Simulation summary

With r2SCAN shifted to the HSE06 gap, we obtain for Sr2Ir3O8 [C2/m] a calculated absorption onset relative to the band gap of 0.09 eV, a direct absorption onset at α = 10 μm⁻¹ of 1.53 eV, a direct absorption coefficient at 589 nm of 43 per μm and an ideal PCE at 0.5 μm absorber thickness (direct transitions only) of 29.3 %. With r2SCAN, we obtain for MoNi3P2 [Pmc2_1] a density of states at the Fermi level of 0.40 per eV per atom. With r2SCAN+rVV10, we obtain for Y6AuSb2 [P-62m] a μ_Au of 0.07 Bohr magnetons and a μ_Sb of -0.03 Bohr magnetons. Calculations on ordered Ba0.2Sr0.8FeO3 [Cmmm] with r2SCAN+U yield a second-order elastic constant C11 of 301 GPa, a second-order elastic constant C12 of 78.2 GPa, a second-order elastic constant C13 of 103 GPa, a second-order elastic constant C22 of 301 GPa, a second-order elastic constant C23 of 104 GPa and a second-order elastic constant C33 of 277 GPa. With r2SCAN, we obtain for Ba4Zn3In [I4/mmm] a 5p orbital population per In atom (occupied states) of 3.2 and an indium 5p band centre (filled states only, Fermi level at zero) of -0.87 eV. With r2SCAN+rVV10, we obtain for CsPuSnSe3 [P2_1/m] a saturation magnetisation μ_0M_s of 0.27 T. With r2SCAN+U, we obtain for In2CrF5 [P-1] a second-order elastic constant C45 of 0.3 GPa, a second-order elastic constant C46 of -1.3 GPa and a second-order elastic constant C56 of 2.7 GPa. Calculations on TlAgSn2Cl6 [P1] with r2SCAN+rVV10 shifted to the HSE06 gap yield a direct absorption onset at α = 1 μm⁻¹ of 3.47 eV, a calculated absorption onset relative to the band gap of 0.04 eV, a direct absorption onset at α = 10 μm⁻¹ of 4.06 eV, a direct absorption coefficient at 589 nm of 0.00 per μm and an ideal PCE at 0.5 μm absorber thickness (direct transitions only) of 1.3 %. Calculations on KGeBrF2 [P2_1/m] with r2SCAN+rVV10 shifted to the HSE06 gap yield a refractive index at 589 nm approximately along c* of 1.63, a n_b(589 nm) of 1.70 and a refractive index at 589 nm in a direction 4° from the a axis of 2.05. With r2SCAN, we obtain for Zr3MnN [Cmcm] a logarithmic volume derivative of the magnetic moment of 0.78 and a K of 119 GPa. Calculations on SrLaAlO4 [I4mm] with r2SCAN yield a G of 90.1 GPa, a Young's modulus of 228 GPa, a transverse contraction ratio of 0.26, a mass per unit volume of 5.94 g/cm^3, a K of 161 GPa and a universal anisotropy index (5G_V/G_R + K_V/K_R − 6) of 0.16. In experiments on SrLaAlO4 (tetragonal, I4/mmm), the density is 5.93 g/cm³. With r2SCAN, we obtain for FrRb(O2)2 [C2/m] a 4p orbital population per Rb atom (occupied states) of 6.0, a centroid of the occupied Rb 4p PDOS (E_VBM = 0) of -10.79 eV, a 2p orbital population per O atom (occupied states) of 4.3 and a centroid of the occupied O 2p PDOS (E_VBM = 0) of -4.54 eV. With r2SCAN, we obtain for Pb2Ti4O9F2 [C2/m] an electron effective mass along b of 0.95 mₑ, an effective mass of electrons at an angle of 10° to the crystallographic c axis of 5.2 mₑ and an electron effective mass at 10° from the normal to the bc plane of 28 mₑ. Calculations on Sc6Pd5Ge [Immm] with r2SCAN yield a plasma frequency of 4.38 eV, a v_F,rms of 4.76 ×10⁵ m/s, a ρ_0λ product of 13.1 ×10⁻¹⁶ Ω m², a ħω_p,min of 4.07 eV, a maximum Drude plasma frequency of 4.66 eV and a ρλ product along the best axis of 11.7 ×10⁻¹⁶ Ω m². With r2SCAN, we obtain for BaLaZn2Ge2 [P-3m1] a B_0 of 59 GPa. With r2SCAN, we obtain for CaPd8Ga4 [I4/mmm] a distance between the nearest palladium and gallium atoms of 2.58 angstrom and a distance between the nearest calcium and palladium atoms of 2.98 angstrom.